First-principles data

- AlN, substitutional boron on the aluminum site neighboring substitutional yttrium on the aluminum site (B_Al–Y_Al), charge +1, spin 1/2, about Cs symmetry, nucleus: Al with 4 N at 1.87 to 1.89 Å, 4.61 Å from the atom with the most spin, mean of 2 alike: PBEsol on HSE06 geometries quadrupole coupling eQVzz/h of ²⁷Al -1.48 MHz, net spin on the atom (in its Voronoi cell) 0.005 electrons